Calculated properties

According to RPA@r²SCAN, IrSn (Cmcm) has an energy relative to the Cmcm structure of -2.10 meV/atom. At the AM05 level, BaPdSn₂ (Pnma) (remark: doubtful: it includes the strain energy of another functional's geometry) shows an energy relative to the Cmcm structure of 90.06 meV/atom. At the sX-LDA level, ScSi₂ (P6/mmm) (remark: doubtful: it includes the strain energy of another functional's geometry) shows an energy relative to the Cmcm structure of 167.9 meV/atom. At the PET-MAD-S 1.6 (machine-learned potential) level, LaGe (P6₃/mmc) (initial structure: wurtzite) shows an energy relative to the Cmcm structure of 459.0 meV/atom.